{"compound": "non-crystalline InGaZnO4", "system": "O atom (bonded to 2 In and 1 Ga; 3.01 Å from the defect) at an O vacancy holding one H (charge +1; as H on metal; the missing O was bonded to 3 In and 1 Ga; nearest metals In at 2.2 Å, Ga at 2.3 Å, In at 2.3 Å, In at 2.7 Å and Ga at 3.6 Å)", "method": "LAK on r2SCAN geometries", "remark": "such values missed their lab check; a learned potential made the glass", "¹⁷O quadrupole coupling C_Q (eQV_zz/h) [MHz]": 3.61}